DFT results

r²SCAN predicts that cubic CuBe in #221 (pure shear stress on the (110) plane in the [1-11] direction) has a length of the most stretched Cu–Cu bond at 14% shear strain of 2.941 Å, a length of the most stretched Cu–Cu bond at 17.5% shear strain of 3.015 Å and a length of the most stretched Cu–Cu bond at 19.2% shear strain of 3.049 Å.